Simulation summary

ReMn2Ga (space group Fm-3m, #225) by r²SCAN+rVV10 (remark: doubtful: the cells may be in different spin or electronic states, so their differences needn't come from the stated change) → formation energy per atom 0.08 eV per atom
NaGeP (space group R3m, #160) by DFT (LDA) → formation energy per atom -0.30 eV per atom
Au2AgCuIn2 (space group C2) by DFT-r2SCAN → formation energy per atom -0.09 eV per atom
LiRuBr6 (space group R-3, #148) by DFT-HSE06 (remark: not the ground state) → formation energy per atom -0.61 eV per atom
LiAgIn2Se3S (space group P1, #1) by LAK (remark: doubtful: it includes the strain energy of another functional's geometry) → formation energy per atom -0.87 eV per atom
Ba2Ac2O4IBr (space group Amm2, #38) by optB86b-vdW → formation energy per atom -3.09 eV per atom
BeAg2I4 (space group I-42m, #121) by DFT-PBEsol → formation energy per atom -0.53 eV per atom
Pb4Cd2S3Se3 (space group C2/m, #12) by DFT-HSE06 → formation energy per atom -0.58 eV per atom
ordered In0.8Al0.2P (space group I-4, #82) by r²SCAN+D3(BJ)+SOC (remark: doubtful: it includes the strain energy of another functional's geometry) → formation energy per atom -0.43 eV per atom
HfTaInAl (space group P4mm) by PET-OMat-S (machine-learned potential) → formation energy per atom -0.12 eV per atom
Li3MoS3F3 (space group R3) by BEEF-vdW → formation energy per atom -1.81 eV per atom
SrPtAs2 (space group P2/m, #10) by PET-OMAD-S (machine-learned potential) → formation energy per atom -0.80 eV per atom
KTlBa2Br6 (space group R3, #146) by PET-MAD-S 1.6 (machine-learned potential) → formation energy per atom -2.19 eV per atom
KLiSe (space group P-6m2) by optPBE-vdW → formation energy per atom -1.24 eV per atom
Hf2TiN (space group P63/mmc) by SevenNet-0 (machine-learned potential) → formation energy per atom -0.94 eV per atom
HfTi2SSe5 (space group P3m1, #156) by PET-OMat-S (machine-learned potential) (remark: doubtful: it includes the strain energy of another functional's geometry) → formation energy per atom -1.21 eV per atom
ZnTlAlSeS2Te (space group P1, #1) by DFT-PBEsol → formation energy per atom -0.53 eV per atom
Ti6Al2P (space group P-62m, #189) by MS2 (remark: doubtful: it includes the strain energy of another functional's geometry) → formation energy per atom -0.58 eV per atom
WSi2C3 (space group P63mc) by DFT-r2SCAN → formation energy per atom 0.05 eV per atom
PtGeSi (space group P-62m, #189) by vdW-DF3-opt1 → formation energy per atom -0.14 eV per atom
Mg3Au4Zn (space group P4/mmm) by GAM → formation energy per atom -0.33 eV per atom
Ti3HfCN3 (space group P4mm, #99) by MACE-MPA-0 (machine-learned potential) → formation energy per atom -1.59 eV per atom
ordered ZrS1.5Te0.5 (space group Pmn21, #31) by rev-vdW-DF2 → formation energy per atom -1.56 eV per atom
Lu2S2Te (space group P-3m1, #164) by DFT (LDA) → formation energy per atom -1.84 eV per atom